First-principles data

Within r²SCAN, Ni2PdPt (space group P4/mmm) is found to have a magnitude of the Pd quadrupole coupling constant of 35.6 MHz and a highest-frequency Pd NQR line of 10.7 MHz. Within r²SCAN, Na2ZrMo3O12 (space group C2/c) is found to have a magnitude of the Zr quadrupole coupling constant of 15.0 MHz and a highest-frequency Zr NQR line of 4.47 MHz. Within r²SCAN, LiGd2RhO6 (space group P2_1/c) is found to have a magnitude of the Gd quadrupole coupling constant of 401 MHz, a highest-frequency Gd NQR line of 206 MHz, a Rh-site V_zz of 12.2 ×10²¹ V/m² and a Rh-site field-gradient asymmetry parameter of 0.30. Cm(NO3)(SO4)·3H2O (space group P2_1/m) was studied in r2SCAN+rVV10, where its magnitude of the S quadrupole coupling constant equals 1.04 MHz and its highest-frequency S NQR line equals 0.531 MHz. Within r2SCAN+rVV10, ScInSe3 (space group Cmc2_1) is found to have a magnitude of the In quadrupole coupling constant of 264 MHz and a highest-frequency In NQR line of 43.8 MHz. NiPtCu (space group I4mm) was studied in r²SCAN, where its magnitude of the Cu quadrupole coupling constant equals 1.21 MHz and its highest-frequency Cu NQR line equals 0.604 MHz. Within r²SCAN, Ta2NbRh3 (space group P4/mmm) is found to have a magnitude of the Nb quadrupole coupling constant of 11.8 MHz and a highest-frequency Nb NQR line of 1.97 MHz. Within r²SCAN, Sc3RuPd2 (space group P4/mmm) is found to have a magnitude of the Pd quadrupole coupling constant of 47.8 MHz and a highest-frequency Pd NQR line of 14.3 MHz. Na2SrThS4 (space group P2/m) was studied in r2SCAN+rVV10, where its magnitude of the Th quadrupole coupling constant equals 1379 MHz and its highest-frequency Th NQR line equals 370 MHz. antiperovskite Mn3PdN (space group Pm-3m) was studied in r²SCAN, where its magnitude of the N quadrupole coupling constant equals 0.260 MHz and its highest-frequency N NQR line equals 0.195 MHz. CoGaAl (space group Pnma) was studied in r²SCAN, where its magnitude of the Ga quadrupole coupling constant equals 52.1 MHz, its highest-frequency Ga NQR line equals 27.8 MHz, its Al-site V_zz equals 4.62 ×10²¹ V/m², its Al-site field-gradient asymmetry parameter equals 0.65, its magnitude of the Al quadrupole coupling constant equals 16.4 MHz and its highest-frequency Al NQR line equals 4.60 MHz. SrCaMg30O32 (space group P4/mmm) was studied in r²SCAN, where its magnitude of the Ca quadrupole coupling constant equals 0.823 MHz and its highest-frequency Ca NQR line equals 0.176 MHz.